According to r2SCAN, Ta4SbS (Pmma) has a B0 of 52 GPa.
According to r2SCAN, La5Th3Ge6 (R3) has a shear modulus of 30 GPa and a Young's modulus (Y) of 78 GPa.
According to r²SCAN+rVV10, TbZrB4 (P6/mmm) has a cell volume per atom of 11.1 Å³/atom.
According to r2SCAN, EuB2O4 (P21/c) has a shear modulus of 71 GPa and a Young's modulus (Y) of 179 GPa.